First-principles data

crystal, system, method, ⁶⁹Ga quadrupole coupling constant [MHz], η_Q, atomic spin population (Voronoi partitioning) [electrons], local s-channel spin population (PAW-sphere projection) [electrons], p-projected spin magnetization within the atom's PAW sphere [electrons], integrated d spin density inside the atomic PAW sphere [electrons]
GaN, "Mo interstitial (Mo_{i}), charge +2, spin 1, about Cs symmetry, nucleus: Ga with 4 N at 1.83 to 2.06 Å and 1 Mo at 2.43 Å, 2.43 Å from the atom with the most spin, mean of 2 alike", DFT-HSE06, -60.1, 0.18, 0.024, -0.003, 0.001, 0.015